formula, system, method, remark, result
the gas-phase addition MoO2Br2 + CH4 → Mo(CH3O)(OH)Br2, -, transition-state theory with Eckart tunneling on PBE0-D3(BJ)//ωB97X-D3(BJ), "not checked against measurements; needs a change of spin, so may be far slower; may be far slower at low pressure; a path in another spin may be far faster", "log10 k_HPL (singlet pathway, T = 100 °C, k in cm³/molecule/s) -58.0; log10 k_HPL (singlet pathway, T = 200 °C, k in cm³/molecule/s) -48.5; log10 k_HPL (singlet pathway, T = 300 °C, k in cm³/molecule/s) -42.3; log10 k_HPL (singlet pathway, T = 400 °C, k in cm³/molecule/s) -38.0"
hcp Ru(0001) / Hf-terminated CuAl2-type Hf2Si(110) junction, "listed from the bottom up, matched at 4:1 surface cells, strained by up to 2.3%, each crystal's close-packed rows turned from the last one's by 27°", r2SCAN, this method missed its lab check; an idealized interface; it has moments that may be an artifact, Wa for Hf2Si over Ru 4.44 J/m^2
amorphous Si3N4 with 4.3 NH2 and 4.3 NH per nm², "Mo(CO)6 adsorbed on a full inhibitor layer of butyltrihydroxysilane (bound by Si(nBu)(OH)3 + NH2* → SiC4H11O3* + NH3; 3.4 per nm²), less one molecule per cell,, 1.16 nm² cell", rev-vdW-DF2//r2SCAN+rVV10, not checked against measurements; one patch of a glass that a learned potential made; the reference layer relaxed to a lower form; the slab has a lower form, non-dissociative adsorption energy (negative if bound) -0.74 eV
sulfur atom bound to the bare copper(111) surface, coverage 1.14 per nm², vdW-DF2, -, closest bonding distance of adsorbate S to surface Cu 2.27 angstrom
clean Ru(0001), "(benzene)(1,3-cyclohexadiene)ruthenium adsorbed on a full inhibitor layer of acetylacetone (enol) (bound by Hacac → C5H7O2* + ½ H2; 2.5 per nm²), less one molecule per cell,, 1.57 nm² cell, gas at 10 Pa", transition-state theory on optB88-vdW//r2SCAN+rVV10, not checked against measurements; with estimated vibrations, "log10 of the equilibrium fractional coverage by the intact molecule at 250 °C, ignoring reactions -5.3"
elementary step HI* → H* + I* on the Al-terminated (110) surface of γ-phase TiAl, -, harmonic transition-state theory on rev-vdW-DF2, "this method missed its lab check on barriers; the path may rise further; only an estimate, as no saddle converged", "log10 of the forward rate coefficient in s⁻¹ at 200 °C 12.5; log10 of the forward rate coefficient in s⁻¹ at 300 °C 12.7; log10 of the forward rate coefficient in s⁻¹ at 400 °C 12.8; log10 of the site-normalized backward rate constant in s⁻¹ at unit coverages, 300 °C -1.5; log10 γ at 300 °C, γ = reaction probability per gas-surface collision -0.1"
CF3CO adsorbed on Ir(211), -, r2SCAN+rVV10//rev-vdW-DF2, the same calculation in rev-vdW-DF2 missed its lab check, "energy of formation from H2O(g), CH4(g), HF(g) and H2(g) 3.22 eV"
amorphous In-Ga-Zn oxide (In:Ga:Zn = 2:1:1), "O atom (of a hydroxyl; neighbours In at 2.07 Å (which has 5 O), Zn at 2.15 Å (4 O); H at 0.976 Å; 0.98 Å from the defect) at an O vacancy holding two H (charge +2; as one H on metal and a hydroxyl; the missing O was bonded to 2 In and 2 Zn; nearest metals Zn at 1.9 Å, In at 2.2 Å, In at 2.2 Å, Zn at 2.6 Å and Zn at 3.5 Å)", HSE06 on r2SCAN geometries, such values missed their lab check; a learned potential made the glass, nuclear quadrupole coupling constant C_Q of ¹⁷O -5.73 MHz; quadrupolar asymmetry parameter ηQ 0.87
the aqueous cleavage of the Si-Si bond of SiH(SiH3)2-SiH3 (a cluster model of silicon) by HF with HCl, "3 further explicit waters, etchant at 1 mol/L, its parts already together, direct path with no adduct", ωB97M-V/C-PCM//B3LYP-D4, this method missed its lab check, Gibbs free energy of association of the separated reactants into the reactant complex at 25 °C 35.7 kJ mol⁻¹; free-energy barrier from the separated reactants for Si–F bond formation and Si–Si bond cleavage with 2 hydrogen transfers at 25 °C 142.2 kJ mol⁻¹; ΔGPC relative to isolated reactants (T = 25 °C) -43.4 kJ mol⁻¹
amorphous SiO2 surface bearing 4.1 OH groups per nm², "reaction [C4H9O3P]H* + HfCl4 → [C4H9O3P]HfCl3* + HCl at a full inhibitor layer of butylphosphonic acid (bound by BuPO3H2 + OH* → PC4H10O3* + H2O; 3.4 per nm²), 1.45 nm² cell", r2SCAN+rVV10, not checked against measurements; an unconfirmed saddle; one patch of a glass that a learned potential made; the slab has a lower form, energy of the transition state with respect to the separated reactants -1.15 eV; surface reaction barrier starting from the adsorbed state 0.86 eV
gaseous OsS, name: osmium monosulfide, r2SCAN-D4//ωB97X-D3(BJ), "not checked against measurements; includes a large, rough spin-orbit shift", electron affinity (vertical) 2.51 eV; EA_adiab 2.53 eV; first VDE of the corresponding monoanion 2.54 eV
amorphous oxide of Ga and Zn in the atomic ratio 5:1, "O atom (bonded to 2 Ga and 1 Zn; 3.02 Å from the defect) at an O vacancy (charge +2; the missing O was bonded to 2 Ga and 2 Zn; nearest metals Ga at 2.2 Å, Ga at 2.4 Å, Zn at 2.5 Å, Zn at 2.7 Å and Ga at 3.0 Å)", r2SCAN, "not checked against measurements; a learned potential made the glass; includes a lasting rearrangement of the glass; without the cell's charged background, about 0.2 eV higher per unit of positive charge; with the core hole its sign may differ", "initial-state O 1s binding energy relative to the average for oxygen in the defect-free film -0.02 eV; O 1s BE shift (initial state only, same atom, defective minus pristine) 0.15 eV"